Task: estimate the DFT-r2SCAN result for Al₅Au₃Y₂ (Ibam, #72).
Answer: modulus of rigidity 46 GPa and Young's modulus 121 GPa

Task: estimate the G0W0 from r²SCAN (with r²SCAN's spin-orbit coupling added) result for InNaCl₄ (Pbcn, #60).
Answer: calculated minimum direct band gap (G0W0+SOC) 6.24 eV and calculated minimum direct gap minus fundamental gap from G0W0 with spin-orbit coupling 0.00 eV